{"formula": "Al₂O₃ (amorphous, 7.2 surface OH per nm²)", "case": "surface Al atom (bonded to 4 O, and to O of the adsorbate; 1.5 Å below the adsorbate-free surface's top heavy atom) beside reacted HCHO (turned into CH3O2 (with OH from the slab, on Al)), coverage = 0.90/nm2", "xc": "r2SCAN on r2SCAN+rVV10 geometries", "remark": "one small patch, and a learned potential made the glass; the surface is metastable, as it has a lower form; other products may be lower", "Bader charge of Al (ground state) [e]": 2.50, "Bader charge of Al (with the core hole, counting its charge) [e]": 2.95}